Simulation summary

With r²SCAN with semicore states, we obtain for an O atom (bonded to 3 In and 1 Ga at 1.89 to 2.38 Å) in amorphous InGaZnO4 generated with a cooling rate of 270 K/ps (no defects, quench #6) (remark: such values missed their lab check; a learned potential made the glass) a quadrupole coupling C_Q of ¹⁷O of -2.46 MHz.